the reaction CHCNC* → CHC* + CN* on Ru(10-15)
functional: optB88-vdW//rev-vdW-DF2
remark: not checked against measurements
reaction energy (each species adsorbed separately): -1.76 eV